ordered In0.8Al0.2P0.6As0.4 (Cm), Ge incorporated on the As sublattice (Ge_As), 1-in-6 replacement | HSE06 (remark: doubtful: it includes the strain energy of another functional's geometry) | substitution energy 2.01 eV
TiSnTaSe6 (P3m1), I substituting for Se (site 6 of 6), 1 in 24 | HSE06+D3(BJ) | substitution energy -0.22 eV
LaPtCu4 (P-6m2), Ni incorporated on the Pt sublattice (Ni_Pt), 1-in-6 replacement | HSE06 | substitution energy 1.47 eV
2H-niobium(IV) sulfide, Sb incorporated on the Nb sublattice (Sb_Nb), 1-in-8 replacement | MACE-MPA-0 (machine-learned potential) (remark: doubtful: it includes the strain energy of another functional's geometry) | substitution energy 3.87 eV
Ag2Cu3 (P4/nmm), Cd incorporated on the Ag sublattice (Cd_Ag) (13-fold site), 1-in-16 replacement | r2SCAN | substitution energy -0.24 eV
orthorhombic calcium difluoride, Ba incorporated on the Ca sublattice (Ba_Ca), 1-in-8 replacement | PBEsol | substitution energy 0.65 eV
CuPN2 (I-42d), Fe substituting for Cu, 1 in 8 | r2SCAN+rVV10 (remark: doubtful: it includes the strain energy of another functional's geometry) | substitution energy 0.81 eV
Ir3Ni5Si8 (Cm), Ru substituting for Ir (6-fold site), 1 in 6 | HSE06 | substitution energy 0.27 eV
BaCu3InS4 (Ama2), Zn incorporated on the In sublattice (Zn_In), 1-in-4 replacement | OFR2 (remark: doubtful: it includes the strain energy of another functional's geometry) | substitution energy 0.06 eV
Mg3Rh3Ge (R-3m), In incorporated on the Mg sublattice (In_Mg), 1-in-12 replacement | PBEsol | substitution energy 0.25 eV
niobium(II) oxide (NbO) (Pm-3m), C incorporated on the O sublattice (C_O), 1-in-12 replacement | PBEsol | substitution energy 4.37 eV
L12 trinickel silicide, Pt incorporated on the Si sublattice (Pt_Si), 1-in-8 replacement | HSE06 (remark: doubtful: it includes the strain energy of another functional's geometry) | substitution energy 3.01 eV
Fr2AgAsBr6 (Fm-3m), Cs incorporated on the Fr sublattice (Cs_Fr), 1-in-8 replacement | PBEsol | substitution energy -0.16 eV
La2Ru2CGe2 (C2/m), S incorporated on the C sublattice (S_C), 1-in-4 replacement | r2SCAN+SOC | substitution energy -1.57 eV
rock-salt tantalum(IV) carbide (Fm-3m), Mg incorporated on the Ta sublattice (Mg_Ta), 1-in-16 replacement | r2SCAN+SOC (remark: doubtful) | substitution energy 1.51 eV
2H-TaS2 (P63/mmc), Cd substituting for Ta, 1 in 8 | SevenNet-l3i5 (machine-learned potential) (remark: doubtful: it includes the strain energy of another functional's geometry) | substitution energy 3.52 eV
Ge5Si (P31m), Ga incorporated on the Si sublattice (Ga_Si), 1-in-6 replacement | r2SCAN (remark: doubtful) | substitution energy -0.07 eV
Cs2CaCd2O4 (C2/m), N incorporated on the O sublattice (N_O) (6-fold site), 1-in-12 replacement | HSE06 (remark: doubtful: it includes the strain energy of another functional's geometry) | substitution energy 4.83 eV
BaZn3P3 (Pm-3n), In incorporated on the Zn sublattice (In_Zn), 1-in-12 replacement | BEEF-vdW (remark: doubtful: it includes the strain energy of another functional's geometry) | substitution energy 0.29 eV
Au3In4Sn2 (P3m1), Sb substituting for Sn (site 1 of 2), 1 in 8 | SG4 (remark: doubtful) | substitution energy 0.42 eV
Chevrel-phase Mo6SnSe8, As incorporated on the Sn sublattice (As_Sn), 1-in-4 replacement | LDA (remark: doubtful: it includes the strain energy of another functional's geometry) | substitution energy 1.48 eV
Hf3Pt4Si4 (C2/m), Ni incorporated on the Si sublattice (Ni_Si) (next to 3 Hf and 6 Pt), 1-in-12 replacement | PBEsol | substitution energy 1.55 eV
Al3PAs2 (I-4m2), Ge incorporated on the Al sublattice (Ge_Al) (next to 2 As and 2 P), 1-in-15 replacement | PET-OMat-S+D3(BJ) (machine-learned potential) | substitution energy 1.33 eV
Fe3ZnC (Pm-3m), Au substituting for Zn, 1 in 8 | AM05 (remark: doubtful: it includes the strain energy of another functional's geometry) | substitution energy 0.69 eV